DFT results

formula	symmetry	theory	computed E_g^dir [eV]
Na₂HfCl₆ (sodium hafnium chloride)	R3̄, #148	hybrid DFT (HSE06)	5.57